Compound & Space group & Case & Theory & Remark & Result \\
\hline
one Mo adatom on 0.25 ML S/Cu(100) & - & - & RPBE & not checked against measurements; the adatom is metastable, as it's lower once it enters or rearranges the surface; functionals disagree on its spin; the added element's arrangement is assumed & hopping diffusion barrier in the easiest direction 0.648 eV \\
unimolecular decomposition of SnH3Cl(g) to SnH2Cl(g) and H(g) & - & - & PBE0-D3(BJ)//ωB97X-D3(BJ) & not checked against measurements & bond dissociation energy at 0 K 3.02 eV \\
Sn_B next to an adsorbed H atom in freestanding single-layer h-BN & - & - & hybrid DFT (HSE06) & depends on the cell's size; a lower bound, as the guest's own compounds aren't counted; not checked against measurements & formation energy when neutral (B-rich, with Sn from α-Sn and H from H2 gas) 4.36 eV; formation energy when neutral (N-rich, with Sn from α-Sn and H from H2 gas) 1.69 eV \\
amorphous oxide with a metal composition of In:Ga:Zn = 1:1:2 & - & O atom (neighbours Zn at 1.92 Å (which has 5 O), Ga at 2.06 Å (6 O), Zn at 2.08 Å (4 O), In at 2.12 Å (6 O)), no defects, quench #2, broadening = 1 eV, energy calibrated to expt. ZnO peak & r2SCAN with half a core hole & not checked against measurements; a learned potential made the glass & peak cross-section of the O K-edge absorption (1st of 3 peaks) 1.11 Mb; peak cross-section of the O K-edge absorption (2nd of 3 peaks) 1.02 Mb; peak cross-section of the O K-edge absorption (3rd of 3 peaks) 0.50 Mb \\
single In interstitial in amorphous SiO2 containing one OH group for every six Si atoms & - & net charge +1, mean of per-cell minimum-energy sites & DFT (r2SCAN) & this method missed its lab check; the glass is a bond-switching model & distance from In to its nearest atom 2.57 Å \\
gas-phase reaction Ga(NMe2)2(OiPr) → Ga(NMe2)2 + OiPr & - & - & PBE0-D3(BJ) & - & Ga-O distance to the leaving ligand in the reactant 1.783 Å; total Wiberg-Mayer bond order to the leaving ligand 0.82; relaxed force constant of the bond that breaks 348 N/m; Bader charge on the leaving ligand in the reactant -0.66 e; electronic dissociation energy to unrelaxed fragments 385 kJ/mol \\
Si(111) with a full layer of F, one on each top Si atom & - & etch step (*Si)3Si• + CHF3(g) → (*Si)3SiF + CHF2(g) (the dangling bond taking F from CHF3), 1.15 nm² supercell & HSE06-D3(BJ)//r2SCAN+rVV10 with a ωB97M-V cluster correction & r2SCAN+rVV10 missed its lab check on barriers; semilocal DFT tends to lower or remove radicals' barriers & activation barrier (from the adsorbed state) 1.27 eV; transition-state energy (relative to the separated reactants) 1.10 eV; reverse barrier (from an intermediate) 1.43 eV; overall barrier (largest rise from any state to a later one, desorption included) 1.27 eV \\
a-InGaZnO4 (cooling rate 3 K/ps) & - & Zn atom (neighbours O at 1.99, 1.99 and 2.02 Å; H at 1.73 Å; nearest metal Ga at 3.08 Å; 1.73 Å from the defect) at interstitial H (charge -1; as H on metal; nearest metals Zn at 1.7 Å, Ga at 1.8 Å, Ga at 3.0 Å, Zn at 3.3 Å and Ga at 3.3 Å) & HSE06 on r2SCAN geometries & such values missed their lab check; a learned potential made the glass; usually not the lowest form at this charge; includes a lasting rearrangement of the glass & quadrupole coupling C_Q of ⁶⁷Zn -6.0 MHz; field-gradient asymmetry η 0.66 \\
aqueous conversion of [Cu(NH2OH)(H2O)3]⁺ (roughly seesaw, singlet, ligand bound by 1 amine N, protonated at O on N) to [Cu(NH2OH)(H2O)2]⁺ (T-shaped, singlet, ligand bound by 1 amine N, protonated at O on N) & - & balanced by liquid water; ligand, in any protonation state: hydroxylamine & r2SCAN-D4/SMD//B3LYP-D4 with no outer waters & not checked against measurements & standard Gibbs energy change at 25 °C -2.3 kJ/mol \\
conversion of the ring species cyclo[CCHCH(O)CH2CH2CH]* to cyclo[CCCH2CH2CH(O)CH]* with release of H* onto W(110) & - & - & harmonic transition-state theory on r2SCAN+rVV10//rev-vdW-DF2 & the same calculation in rev-vdW-DF2 missed its lab check on barriers & log10 of the forward rate constant in s⁻¹ (200 °C) 11.2; log10 of the forward rate constant in s⁻¹ (300 °C) 11.6; log10 of the forward rate constant in s⁻¹ (400 °C) 11.9; log10 of the backward rate constant in s⁻¹ (300 °C, per site at unit coverages) 1.4 \\
RuAl (ruthenium aluminide) & Pm-3m, #221 & Ga_Ru defect & DFT (r2SCAN) & - & relaxation volume (216-site supercell) 2.7 Å³; distance from the defect atom to the nearest Al atom 2.72 Å; Bader charge of the Ga defect atom -0.48 e \\
TiN (titanium nitride) & Fm-3m, #225 & Si_N defect & DFT (r2SCAN) & not checked against measurements & solution energy (against bulk Si and N2) 7.08 eV \\